ordered In₀.₅Al₀.₅As₀.₅Sb₀.₅ (space group #25), [010] axis strained uniaxially by +2.4% / MS2 / calculated band gap 0.39 eV
PRbZn (space group #194), lattice fixed to that of KZnP / DFT-HSE06 / calculated band gap 1.68 eV
ordered Cd₀.₅Zn₀.₅GeP₂ (space group #82) / M06-SX / calculated smallest direct gap 2.037 eV
BiRbSeTe (space group #160), lattice fixed to that of RbBiSTe / DFT-PBEsol (remark: without LO-TO splitting) / highest zone-center phonon frequency 153 cm⁻¹
chalcopyrite As₂CdSn (space group #122), [110] axis strained uniaxially by +3% / DFT-r2SCAN / lowest optical phonon at the zone centre (negative if imaginary) 45.13 cm⁻¹
wurtzite-derived N₃PZn₂ / HSE06+BSE / refractive index at 589 nm with excitons 2.350
CSiSn (space group #164), [11̄00] axis strained uniaxially by +1.5% / DFT-r2SCAN / density of states within about 0.2 eV of the Fermi level 0.074 states/eV per atom / energy relative to the unstrained cell 2.322 meV/atom / uniaxial stress, positive in tension 2.817 GPa
Co4Cu5 (space group I4/mmm) / DFT-HSE06 / calculated band gap 0.00 eV
ordered Cs₀.₅RbNa₁.₅Sb (space group #166) / DFT-PBEsol / lowest optical phonon at the zone centre (negative if imaginary) -29.62 cm⁻¹
TaTiW₂ (space group #225) / rMS-RPBEl / density of states within about 0.2 eV of the Fermi level 1.137 states/eV per atom / mean Fermi velocity 5.506 10⁵ m/s
F₆NaRbZr (space group #149) / PET-MAD-S 1.6 (machine-learned potential) / elastic constant C44 13.43 GPa / Poisson's ratio (Hill average) 0.310 / longitudinal speed of sound in a polycrystal 3.491 km/s / transverse speed of sound in a polycrystal 1.830 km/s / elastic Debye temperature 228.1 K
PbSi6C (space group P3m1) / DFT (LDA) / volume 18.2 Å³ per atom